Simulation summary

Calculations on Cu_Cd in wurtzite CdSe in #186 with r2SCAN+rVV10 yield a distance from the Cu atom to its nearest neighbour, Se (charge 0) of 2.43 Å and a displacement of the Cu atom from the lattice site (charge 0) of 0.03 Å.

Calculations on the electron-induced heterolytic cleavage AsF5 → AsF4⁺ + F⁻ in the gas phase with ωB97M-V//ωB97X-D3(BJ) (remark: not checked against measurements) yield a thermochemical threshold energy at 0 K of 10.38 eV.

With ωB97M-V/C-PCM//B3LYP-D4, we obtain for the aqueous cleavage of the Si-O bond of SiH(SiH3)2-OH (a cluster model of silicon) by F⁻ (3 further explicit waters, etchant at 1 mol/L, associative path) (remark: this method missed its lab check) a Gibbs energy of the reactant complex relative to the separated reactants (25 °C) of 21.2 kJ/mol, a Gibbs energy of the first transition state relative to the separated reactants (Si-F forms, 25 °C) of 37.7 kJ/mol, a Gibbs energy of the intermediate relative to the separated reactants (adduct, 25 °C) of 25.9 kJ/mol, a Gibbs energy of the second transition state relative to the separated reactants (Si-O breaks and 2 H transfers, 25 °C) of 81.6 kJ/mol and a Gibbs energy of the product complex relative to the separated reactants (25 °C) of 25.5 kJ/mol.

Calculations on pseudomorphic nickel on a bare TiN (111) surface terminated by titanium with RPBE (remark: the same calculation in r2SCAN+rVV10 missed its lab check on wetting; the slab's magnetism may be an artefact) yield an energy per atom to add monolayer 1 from the unstrained bulk metal (negative if it wets) of -0.33 eV, an energy per atom to add monolayer 2 from the unstrained bulk metal of 0.71 eV, an energy per atom to add monolayer 3 from the unstrained bulk metal of 0.36 eV, a change in surface energy from the first monolayer, against the bulk metal of -0.68 J/m² and a binding energy per atom of the first monolayer against free atoms (positive if bound) of 4.46 eV.